First-principles data

Within r2SCAN meta-GGA, Ca2Ag5Al5 in Pmmm is found to have a Ca 3d partial density of states at the Fermi level per eV per Ca atom of 0.43, an Ag 4d partial density of states at the Fermi level per eV per Ag atom of 0.052 and an Al 3p partial density of states at the Fermi level per eV per Al atom of 0.37.

Ca2B8O15 in P-1 was studied in r2SCAN meta-GGA, where its J_s equals 0.044 T.

lithium chromium pyrophosphate in P2_1 was studied in r2SCAN+U, where its Weiss constant θ equals 5.2 K.

Within r2SCAN meta-GGA, Pb7Cl2F12 in P-6 is found to have a mean Bader charge on lead atoms of 1.58 e, a mean Bader charge on chlorine atoms of -0.73 e and a mean Bader charge on fluorine atoms of -0.80 e.

Within r2SCAN meta-GGA, YCuIn2 in I4/mmm is found to have a modulus of rigidity of 43.9 GPa, an elastic modulus (E) of 109 GPa, a Poisson's ratio (μ) of 0.25, a crystal density of 7.42 g/cc, a bulk modulus (K) of 71.3 GPa and an A_U of 0.18.

Within r2SCAN meta-GGA, ScHfRh in P4/nmm is found to have a Sc-site μ_spin magnitude (incl. SOC) of 0.35 Bohr magnetons and a net spin magnetisation including spin-orbit coupling of 0.70 μB per formula unit.

PdPtGa in Pnma was studied in r2SCAN meta-GGA, where its real part of the dielectric function at 633 nm equals -5.5 and its imaginary permittivity ε″ at 633 nm equals 23.

Y2InO4Br in Cmcm was studied in r2SCAN meta-GGA, where its closest In–O contact distance equals 2.04 Å, its closest Y–O contact distance equals 2.23 Å and its closest Y–Br contact distance equals 3.09 Å.

TiCoPdZn in P4mm was studied in r2SCAN meta-GGA, where its N(E_F) equals 0.40 per eV per atom.

Within r2SCAN+SOC, chloraluminite (AlCl3·6H2O) is found to have a valence-band spin splitting Δ_v of 0.00 meV, a valence-band spin-splitting coefficient α of 0.00 eV Å, a CB spin splitting of 0.00 meV and a spin-splitting strength α in the conduction band of 0.00 eV Å.

Within r2SCAN meta-GGA, Sc6MgZr3 in P2_1/m is found to have a Sc 3d partial density of states at the Fermi level per eV per Sc atom of 0.92 and a Zr 4d partial density of states at the Fermi level per eV per Zr atom of 0.93.

Sc4GeBiSe2 in P2/m was studied in r2SCAN meta-GGA (remark: metallic, and in good metals electrons carry most of the heat), where its Pugh's ductility index (B/G) equals 1.59, its longitudinal wave velocity equals 4.93 km s⁻¹, its transverse elastic wave velocity v_t equals 2.88 km s⁻¹, its average sound velocity equals 3.20 km s⁻¹, its Debye characteristic temperature equals 338 K and its κ_L,min equals 0.75 W m⁻¹ K⁻¹.

Ni4Ir2GaSi in P-4m2 was studied in r2SCAN meta-GGA, where its ε_2^inter(3 eV) equals 13 and its ε_2^inter(5 eV) equals 6.8.

RhGeTe in P2_1/c was studied in r2SCAN meta-GGA, where its elastic stiffness C46 equals -22.9 GPa.

Within r2SCAN meta-GGA, PtRhSbO6 in P-31c is found to have a ⟨V_Bader⟩(Pt) of 12.2 Å3, a ⟨V_Bader⟩(Rh) of 12.3 Å3, a ⟨V_Bader⟩(Sb) of 8.9 Å3 and a ⟨V_Bader⟩(O) of 10.8 Å3.

Within r2SCAN meta-GGA, Ba2Au3Zn4Sn in P-4m2 is found to have an ε_2^inter(3 eV) of 7.1 and an ε_2^inter(5 eV) of 6.2.